Computed values

NH3* on CO-precovered Mo(110), 12.5 CO nm⁻² (1.12 nm² of surface per periodic cell) was studied in rev-vdW-DF2, where its Bader charge on the adsorbate (net) equals 0.16 e, its ΔΦ_ads equals -0.06 eV and its maximum harmonic vibrational wavenumber of the adsorbate equals 3413 cm⁻¹. Al(CH3CH(CH2)CH3)3Cl* → Al(CH3CH(CH2)CH3)2Cl* + CH3CH(CH2)CH3* on the Al/Ir-terminated IrAl(110) surface was studied in harmonic transition-state theory on rev-vdW-DF2 (remark: this method missed its lab check on barriers; an adsorbate has partly split; the path may not begin at the reactant's pose; DFT didn't follow the whole path), where its log10 kb (s⁻¹ per site, unit coverages) at 300 °C equals -0.6. The reaction SiH3CH3(g) → SiH2CH3* + H* (dissociative adsorption) at two neighbouring atoms of a step's edge (bare Si and bare Si) on otherwise H-covered Si(001)-2×1 with unrebonded SB steps (4.73 nm² cell) was studied in r2SCAN+rVV10, where its transition-state interatomic distance of the Si–Si bond made in the reaction equals 3.17 Å, its transition-state interatomic distance of the H–Si bond made in the reaction equals 1.68 Å, its TS bond length of the Si–H bond that is cleaved equals 1.70 Å and its minimum possible magnitude of the imaginary frequency at the saddle point equals 114 cm⁻¹. Within CCSD(T)//ωB97X-D3(BJ), gaseous LuH2 (name: lutetium dihydride) (remark: not checked against measurements) is found to have a VIE of 6.41 eV, a first adiabatic ionization energy of 6.38 eV, a vertical electron affinity (VEA) of 1.03 eV, an adiabatic electron affinity of 1.15 eV and a vertical detachment energy of the anion of 1.19 eV. Within r2SCAN molecular dynamics, one impact of a neutral 25 eV F atom on fluorinated monoclinic HfO2(-111) with 18.3 × 10¹⁴ F atoms/cm² (incident at 90° to the surface plane, undeflected path 1.14 Å from F and 1.30 Å from Hf, respectively 1.0 Å above and 0.5 Å below the highest host atom, depth positive below that atom, target temperature 0 K) (remark: one trajectory, not a mean) is found to have a projectile depth d(t = 26.7 fs) of 0.08 Å, a projectile depth d(t = 32.2 fs) of 0.60 Å, a projectile depth d(t = 39.6 fs) of 1.19 Å, a projectile depth d(t = 93.7 fs) of 1.92 Å, a projectile depth d(t = 177.8 fs) of 1.31 Å and a projectile depth d(t = 239.6 fs) of 1.87 Å. Na_i in ordered Hf0.5Zr0.5O2 (P21, monoclinic) (alloy with ordered site occupancies) was studied in r²SCAN (remark: this charge state isn't settled), where its net atomic charge of Na from Bader analysis, defect charge state -1 equals 0.82 e. An In atom (bonded to 5 O; 3.88 Å from the defect) at an O vacancy holding one H (charge +1; as H on metal; the missing O was bonded to 2 In and 1 Zn; nearest metals In at 2.0 Å, In at 2.2 Å, Zn at 2.6 Å, Ga at 3.4 Å and Ga at 3.6 Å) in am-InGaZnO4 was studied in HSE06 on r2SCAN geometries (remark: such values missed their lab check, which had only other elements; a learned potential made the glass; includes a lasting rearrangement of the glass), where its ¹¹⁵In quadrupolar coupling constant C_Q equals 205 MHz. Within B2GP-PLYP-D3(BJ)//ωB97X-D3(BJ), the gas-phase ion-pair formation e⁻ + AuMe2(PMe3) → AuMe(PMe3)⁺ + CH3⁻ + e⁻ (remark: not checked against measurements) is found to have an Eth (thermochemical, 0 K) of 7.94 eV. Within r2SCAN+rVV10, tetragonal (P42/nmc) HfO2 with Y on 12.5% of the cation sites and compensating vacancies on 3.12% of the O sites, with the dopants filling adjacent cation planes in turn, normal to the polar phase's c axis (stress-free, Hf28Y4O62 cell) (remark: not checked against measurements; the tetragonal cell is distorted, and is tetragonal only on average) is found to have a shortest pseudocubic lattice parameter of 5.102 Å, a second-longest pseudocubic lattice parameter of 5.113 Å and a length of the longest pseudocubic cell edge of 5.138 Å. Within r2SCAN on r2SCAN+rVV10 geometries, a Cl atom (bonded to Al; accepting 2 H bonds from O) of intact adsorbed AlMe2Cl on amorphous Al2O3 with 7.2 OH groups/nm² (coverage 0.90 × 10¹⁴ cm⁻²) (remark: one small patch, and a learned potential made the glass; the surface is metastable, as it has a lower form; a bond of the surface opens) is found to have a ground-state q_Bader(Cl) of -0.82 e, a Bader charge on core-ionised Cl, counting the hole's positive charge of -0.02 e and a Bader electron gain ΔN of the adsorbate in response to core ionization (overestimates the transferred charge) of 0.11. the gas-phase reaction Ru(CH2CHCH2)2(cod) → Ru(CH2CHCH2)(cod) + CH2CHCH2 (cod: 1,5-cyclooctadiene) was studied in a collision-limit estimate on r2SCAN-D4//PBE0-D3(BJ) with Lindemann falloff (remark: not checked against measurements), where its log10 of the upper limit to the rate constant in s⁻¹ at 300 °C in 100 Pa of N2 equals 1.6. Hydrogen trapped by the carbon vacancy in vanadium aluminium carbide (P63/mmc, hexagonal) (H coordinated by 6 V) was studied in r²SCAN, where its net Bader charge of hydrogen equals -0.73 e and its H Bader volume equals 4.9 Å^3. 3C-SiC (F-43m) with Te on 3.7% of the C sites (1.8×10²¹ cm⁻³) (periodic array of neutral dopants, at the undoped r2SCAN lattice, no spin-orbit coupling) was studied in TASK on r2SCAN geometries (remark: not checked against measurements; its carriers just fill a band of the ordered array, and might be free in a random alloy), where its valence band edge shift due to doping (lowest split component) equals -0.477 eV, its spectral weight carried by the lowest component of the split valence band maximum equals 26 %, its shift of the second-lowest VBM sublevel (doped − undoped) equals 0.202 eV and its SW of the 2nd-lowest VBM sublevel equals 70 %. Within GGA-PBEsol, wurtzite AlN with 8.33% Ca and 8.33% Hf on the cation sublattice (fully relaxed, one Al40Ca4Hf4N48 SQS, lowest unconstrained polarization switching pathway found for 48 f.u.) (remark: not checked against measurements) is found to have an energy barrier to polarisation reversal, ΔEb of 69.7 meV per formula unit. Hf6PtAl2 (P-62m, hexagonal) (r2SCAN-optimized geometry) was studied in GGA-PBEsol, where its ρλ along the a axis at constant λ equals 34.7 ×10⁻¹⁶ Ω m², its ρ₀λ product along c (constant mean free path approximation) equals 6.18 ×10⁻¹⁶ Ω m² and its resistivity scaling figure of merit ρλ (constant-λ approximation, from orientation-averaged σ) equals 13.7 ×10⁻¹⁶ Ω m². Ag substituting for Cu at the (101)[010] symmetric tilt grain boundary in θ-CuAl2 (4.34 solute atoms per nm²) was studied in LAK + Landauer transport (remark: the same calculation in r2SCAN missed its lab check on pure metals' clean boundaries; a lower structure of the clean boundary exists; the solute changed the boundary's structure; may not be converged), where its solute-induced increase in specific grain boundary resistance equals 0.183 fΩ m², its resistance–area product (RA) equals 0.860 fΩ m², its mean electron reflection probability equals 45.2 % and its specific Landauer conductance (per unit area) equals 0.5249 ×10¹⁵ S/m². Within RPBE, osmium replacing nickel at the pure edge (1/2)⟨110⟩ dislocation in nickel (Fm-3m, cubic) (b = 1/2⟨110⟩, line direction ⟨112⟩, slip plane (111), defect spacing of 8.7 Å along the line) is found to have a distance between Os and its closest neighboring atom at the core of 2.51 Å, a net charge of Os at the dislocation core from Löwdin population analysis of -0.16 e, a local magnetic moment of Os at the dislocation core (Hirshfeld partitioning) of 0.53 Bohr magnetons, a distance from the dislocation core center to the most stable site of 5.1 Å and a percentage excess in Voronoi volume at its preferred site in the pristine core of 4.3 %. Re on Sn's site in α-SnO was studied in r2SCAN+rVV10 (remark: this charge state isn't settled), where its net atomic charge of Re from Bader analysis, defect charge state +1 equals 1.49 e. Within RPBE on rescaled r2SCAN geometries, a free-standing 1.17 nm thick (10-10) film of Ru (P63/mmc) (10 atomic layers, both faces Ru-terminated and cut 0.78 Å above the next layer, with 8.7 N atoms/nm² adsorbed in an ordered layer on the top face, 300 K, current along [1-210]) (remark: not checked against measurements; functionals differ widely on its moments) is found to have a width-normalised ballistic conductance for a chemical potential shift of -0.2 eV of 15.8 G₀/nm, a width-normalised ballistic conductance for a chemical potential shift of -0.1 eV of 16.9 G₀/nm, a width-normalised ballistic conductance for a chemical potential shift of +0.1 eV of 17.7 G₀/nm and a width-normalised ballistic conductance for a chemical potential shift of +0.2 eV of 19.1 G₀/nm. Within transition-state theory on r2SCAN+rVV10 (no better than guessing on published processes), the initial uptake of Hf(NO3)4 after the inhibitor (dimethylamino)trimethylsilane (100 Pa; a full layer wherever it stays) on bare W(110) versus amorphous Si3N4 with 4.3 NH2 and 4.3 NH per nm² (precursor gas at 10 Pa) (remark: this method missed its lab check on sticking probabilities; first steps on ideal surfaces, not a film's selectivity; one patch of a glass that a learned potential made; the slab has a lower form; this approach missed its lab check on selectivity; uptake on Si3N4 may be too high; uptake on W(110) may be too high) is found to have a log10 of the W(110)/Si3N4 uptake rate ratio at 150 °C of 0.0, a log10 of the W(110)/Si3N4 uptake rate ratio at 250 °C of 0.7 and a log10 of the W(110)/Si3N4 uptake rate ratio at 350 °C of 1.7. Within PBEsol on HSE06 geometries, the Ge_Si–P_Si complex in α-quartz silicon(IV) oxide (charge 0, spin 1/2, about C1 symmetry, nucleus: O with 1 Si at 1.60 Å and 1 Ge at 1.78 Å, 1.78 Å from the atom with the most spin, the lower in isotropic coupling's size of 2 such) (remark: this charge is never the stable one) is found to have an isotropic hyperfine parameter a for ¹⁷O of -70.3 MHz, an anisotropic part b of the ¹⁷O hyperfine interaction (A∥ = a_iso + 2b) of -7.81 MHz, a ¹⁷O nuclear quadrupole coupling e²Qq/h of -5.87 MHz and a net spin within the atom's Voronoi cell of 0.051 electrons. Within r²SCAN, defect complex of Si_Ga and H near the interface of amorphous SiO2 on amorphous InGaZnO4 (2.5 angstroms inside the InGaZnO4 (amorphous) from interface 1) (remark: one site in one model; this method missed its lab check) is found to have a r(O-H) at charge +2 of 1.005 Å, a harmonic-approximation O-H stretch wavenumber ν̃ at q = +2 of 2974 cm⁻¹, an anharmonic oxygen-hydrogen stretching wavenumber, charge +2 of 2536 cm⁻¹, a harmonic O-D stretching-mode wavenumber in the +2 charge state of 2165 cm⁻¹ and an anharmonic O-D LVM wavenumber, q = +2 of 1943 cm⁻¹. An ordered monolayer of the amine C12H27N (R-NH2 → RNH2*, R = dodecyl) on unmodified cobalt (0001) (4.76 molecules per square nanometre, with 1 in the computational cell) was studied in BEEF-vdW on rev-vdW-DF2 geometries (remark: not checked against measurements), where its ΔE_rxn per molecule (vs uncoated surface + gas, negative if favourable) equals -1.15 eV and its WF of the uncoated surface equals 5.14 eV. Within r²SCAN, an In atom (neighbours O at 2.06, 2.10, 2.12, 2.17 and 2.30 Å; nearest metal In at 3.23 Å; 4.41 Å from the defect) at an O vacancy (charge +1; the missing O was bonded to 3 In and 1 Ga; nearest metals In at 1.9 Å, Ga at 2.0 Å, In at 2.7 Å, In at 2.7 Å and In at 3.6 Å) in amorphous In-Ga-Zn-O (In:Ga:Zn = 3:1:1) (remark: not checked against measurements; a learned potential made the glass; this method's Ga and In couplings were 30 to 70% too small in two measured radicals; the isotropic part lacks core polarization; this form is never the stable one in HSE06) is found to have a ¹¹⁵In isotropic hyperfine coupling constant of 113 MHz, a smallest-magnitude principal value of the ¹¹⁵In hyperfine tensor of 110 MHz, a ¹¹⁵In hyperfine coupling tensor principal component (intermediate in magnitude) of 110 MHz and an A_max(¹¹⁵In) (hyperfine principal value of largest magnitude) of 120 MHz. Within r2SCAN+rVV10, wurtzite AlN with 25% Zn and 25% Sn on the cation sublattice (single-domain, fully relaxed Al24Zn12Sn12N48 supercell, one special quasi-random structure) is found to have a clamped-ion term e33^(0) of -0.63 C/m², an ionic contribution to the piezoelectric coefficient e33 of 1.99 C/m² and a C33 (clamped-ion) of 419 GPa. RhSn2 (Cmce, orthorhombic) (r2SCAN-optimized geometry with lattice parameters b < c < a) was studied in HSE06 + Boltzmann transport with a constant mean free path (remark: the same calculation in r2SCAN missed its lab check; so anisotropic that a polycrystal's value can lie far from the mean), where its apparent carrier conc. n_Hall at 295 K (from magnitude of avg. RH) equals 0.913 ×10²² cm⁻³ and its Hall mobility μH at 295 K per nanometer of mean free path equals 3.14 cm²/Vs. Within r2SCAN+rVV10, Cl2 adsorbed on fluorinated β-Ga2O3(010), with 2.9 terminal F and 8.7 bridging F per nm² (coverage 0.73 per nm², intact) (remark: not checked against measurements; the surface is metastable, as it has a lower form) is found to have a ΔE_ads (negative means binding) of -0.67 eV. The reaction O-H* + Ru(tmm)(CO)3 → O-Ru(CO)3(tmm·H)* (Ru(tmm)(CO)3 = tricarbonyl(trimethylenemethane)ruthenium) at a full inhibitor layer of bis(dimethylamino)dimethylsilane (bound by SiMe2(NMe2)2 + H* → SiC4H12N* + C2H7N; 2.3 per nm²) on hydroxylated (-111) surface of monoclinic ZrO2, with 4.5 bridging OH groups per nm² (1.33 nm² surface unit cell, gas-phase pressure of 10 Pa) was studied in transition-state theory on HSE06-D3(BJ)//r2SCAN+rVV10 (remark: not checked against measurements; from a constrained structure, not a true saddle; other bonds change too; the final products' energy is unknown; the reference layer relaxed to a lower form; with estimated vibrations), where its log10(r_net / s⁻¹) per site at 150 °C, competing reactions neglected equals -48.1, its log10(r_net / s⁻¹) per site at 250 °C, competing reactions neglected equals -39.0 and its log10(r_net / s⁻¹) per site at 350 °C, competing reactions neglected equals -32.8. Ba2Mg3Si4 (C2/m) (r2SCAN structure, axes b < a < c) was studied in r2SCAN with spin–orbit coupling, where its average Fermi velocity equals 3.74 ×10⁵ m/s. the reaction of adsorbed SiN(CH3)2 with adsorbed H to give adsorbed HN(CH3)2 and adsorbed Si on the Si-terminated (10-12) surface of TaSi2 was studied in optB88-vdW//rev-vdW-DF2 (remark: not checked against measurements), where its surface reaction energy ΔE, each adsorbate in its own cell equals 0.16 eV. Within harmonic transition-state theory on optB88-vdW//rev-vdW-DF2, the reaction CH2* → CH* + H* on Mo/N-terminated β-Mo2N(001) (remark: the same calculation in rev-vdW-DF2 missed its lab check on barriers) is found to have a log10(kf/s⁻¹) at 200 °C of 12.3, a log10(kf/s⁻¹) at 300 °C of 12.4, a log10(kf/s⁻¹) at 400 °C of 12.5 and a log10 kb (s⁻¹ per site, unit coverages) at 300 °C of 6.8. the dechlorination step TiCpCl3* + AlH3* → TiCpCl2* + AlH3Cl* on the Al termination of Al3Ti(110) was studied in r2SCAN+rVV10//rev-vdW-DF2 (remark: the same calculation in rev-vdW-DF2 missed its lab check; may include the slab's own magnetism; only an estimate, as no saddle converged), where its transition-state energy relative to the separately adsorbed reactants equals 0.58 eV.